{"formula": "Hf2CSn", "sg": "R3m", "case": "(11-20) surface, 6.6 Å film", "xc": "hybrid DFT (HSE06)", "vacuum work function [eV]": 3.61}
{"formula": "PuPt", "sg": "Cmcm", "case": "neutral Pu-site vacancy, 24-atom supercell, Pt-rich conditions", "xc": "DFT (LDA)", "remark": "doubtful: it includes the strain energy of another functional's geometry", "defect formation enthalpy ΔH_f [eV]": 1.43}
{"formula": "Sn3SiGe4", "sg": "Cm", "case": "neutral Ge vacancy (site 1 of 8), 48-atom cell", "xc": "hybrid DFT (HSE06)", "remark": "doubtful: a label or description may not fit the structure that was computed", "density of states within about 0.4 eV of the Fermi energy [states/eV per atom]": 0.131}
{"formula": "MgAu5Bi", "sg": "P4/mmm", "xc": "r2SCAN+SOC", "density of states within about 0.4 eV of the Fermi energy [states/eV per atom]": 0.338}
{"formula": "In2Al", "sg": "Fddd", "case": "(010)-oriented surface, 9.7 Å slab", "xc": "vdW-DF", "remark": "doubtful: it includes the strain energy of another functional's geometry", "surface formation energy [J m-2]": 0.38}
{"formula": "ScGa3Al3N7", "sg": "Cm", "case": "Zn-on-Al substitution (site 2 of 3), on 1 of 9 sublattice sites", "xc": "DFT-PBEsol", "net spin magnetisation per cell [μB]": 0.935, "largest local spin magnetic moment μ_spin [μB]": 0.151}
{"formula": "Ti3Cu2Al4", "sg": "C2/m", "case": "(001) surface, 13.5 Å film", "xc": "r2SCAN+rVV10", "surface formation energy [J m-2]": 1.97}
{"formula": "MgCu6O8", "sg": "Fm-3m", "case": "neutral O-site vacancy, simulation box of 30 atoms", "xc": "MVS", "density of states within about 0.4 eV of the Fermi energy [states/eV per atom]": 0.472}
{"formula": "CaCu2Al", "case": "(11-20) surface slab, thickness ~10 Å, Sn replacing the outermost Al atoms", "xc": "HSEsol", "calculated energy band gap [eV]": 0.00}
{"formula": "Sc2Ge2O7", "sg": "Fd-3m", "xc": "SevenNet-l3i5 (machine-learned potential)", "cell volume per atom [A^3/atom]": 10.5}
{"formula": "CoPtNiSi3", "sg": "R3m", "xc": "DFT-PBEsol", "formation energy from the elements [eV/atom]": -0.43}
{"formula": "ScBi2S4Br", "sg": "C2/m", "case": "neutral Bi-site vacancy, simulation box of 48 atoms", "xc": "PBEsol+SOC", "remark": "doubtful: differences from other cells or methods may come from unequal k-meshes, smearings or other settings", "largest local spin magnetic moment μ_spin [μB]": 0.212}
{"formula": "wolframite-type ScTaO4", "case": "Lu-on-Ta substitution, doped with 12.5% lutetium", "xc": "DD-RSH-CAM", "remark": "doubtful", "calculated maximum gap around the Fermi energy [eV]": 3.501}
{"formula": "Ca4LaY3Te8", "sg": "R-3m", "case": "Se-on-Te substitution (next to 3 Ca, 1 La and 2 Y), on 1 of 16 sublattice sites", "xc": "DFT (r2SCAN)", "substitutional energy [eV]": -0.70}
{"formula": "monoclinic WP2", "case": "Si-on-P substitution (8-fold site), on 1 of 24 sublattice sites", "xc": "DFT-PBEsol", "density of states within about 0.4 eV of the Fermi energy [states/eV per atom]": 0.312}
{"formula": "L12 Fe3Ga", "sg": "Pm-3m", "case": "Ru substituting for Ga, 1 in 8", "xc": "AM05", "density of states within about 0.4 eV of the Fermi energy [states/eV per atom]": 0.868, "electron spin polarization in an energy window around E_F [%]": -23.25, "net spin magnetisation per cell [μB]": 54.24, "largest local spin magnetic moment μ_spin [μB]": 2.344}
{"formula": "FePtCu", "sg": "Imm2", "xc": "DFT (r2SCAN)", "formation energy from the elements [eV/atom]": -0.21}
{"formula": "TlCuTiTe3", "sg": "P-1", "xc": "hybrid DFT (HSE06)", "calculated maximum gap around the Fermi energy [eV]": 0.547, "calculated energy gap between occupied and unoccupied states [eV]": 0.547}
{"formula": "TiNbAu", "sg": "P4/nmm", "case": "neutral Au antisite on the Nb site, 24-atom supercell, referenced to the pure elements", "xc": "DFT (r2SCAN)", "defect formation enthalpy ΔH_f [eV]": -0.31}
{"formula": "La2YScO6", "sg": "P21/c", "xc": "MACE-MPA-0 (machine-learned potential)", "cell volume per atom [A^3/atom]": 14.5}
{"formula": "Ga4NAs2Sb", "sg": "I-42m", "case": "C-on-N substitution, on 1 of 4 sublattice sites", "xc": "SevenNet-l3i5 (machine-learned potential)", "substitutional energy [eV]": 0.71}
{"formula": "LaYRh4Si4", "sg": "P4/mmm", "case": "neutral Rh antisite on the La site, simulation box of 40 atoms", "xc": "hybrid DFT (HSE06)", "density of states within about 0.4 eV of the Fermi energy [states/eV per atom]": 0.312}
{"formula": "CaScSb", "sg": "I4/mmm", "case": "(001)-oriented surface, 16.0 Å slab", "xc": "SevenNet-0 (machine-learned potential)", "surface formation energy [J m-2]": 0.23}
{"formula": "Cs2In2As2O", "sg": "C2/m", "case": "(010)-oriented surface, 8.7 Å slab", "xc": "DFT-PBEsol", "EA [eV]": 3.03}
{"formula": "CrRh6Ga", "sg": "P4/mmm", "case": "neutral Cr antisite on the Ga site, simulation box of 32 atoms", "xc": "DFT (r2SCAN)", "mean outward displacement of first-shell atoms from the defect site [Å]": -0.019, "largest displacement of a host atom [Å]": 0.024}
{"formula": "Zr3GeO", "sg": "Cmcm", "case": "(100)-oriented surface, 3.5 Å slab", "xc": "r2SCAN+D3(BJ)", "vacuum work function [eV]": 3.37}
{"formula": "AgGaBr2I2", "sg": "P1", "case": "neutral Ag-site vacancy, simulation box of 30 atoms", "xc": "AM05", "remark": "doubtful: the moment doesn't fit the electron count, so bands are partly filled on this k-mesh", "net spin magnetisation per cell [μB]": 0.640, "largest local spin magnetic moment μ_spin [μB]": 0.071}
{"formula": "InAl4P2As3", "sg": "Cm", "case": "(010)-oriented surface, 6.0 Å slab", "xc": "r2SCAN+D3(BJ)", "remark": "doubtful: it includes the strain energy of another functional's geometry", "surface formation energy [J m-2]": 1.04}
{"formula": "cinnabar (HgS)", "sg": "P3221", "xc": "r2SCAN+D3(BJ)", "a-axis length [Å]": 4.180, "lattice parameter c [Å]": 9.555, "measured": "a = 4.149, c = 9.495 Å (α, cinnabar)"}
{"formula": "Zr5Si3", "sg": "Fmmm", "case": "W-on-Zr substitution (14-fold site), on 1 of 20 sublattice sites", "xc": "hybrid DFT (HSE06)", "substitutional energy [eV]": 0.40}
{"formula": "RbNaHg2Br6", "sg": "R-3", "case": "(11-20)-oriented surface, 14.2 Å slab", "xc": "hybrid DFT (HSE06)", "remark": "doubtful: the cells may differ in a second way, such as a distortion that only some of them made, so their differences needn't come from the stated change", "calculated energy band gap [eV]": 3.57}
{"formula": "Ti2Fe3Sb2", "sg": "R3m", "case": "neutral H at an interstitial site, simulation box of 28 atoms", "xc": "rMS-RPBEl", "net spin magnetisation per cell [μB]": 1, "largest local spin magnetic moment μ_spin [μB]": 1.053}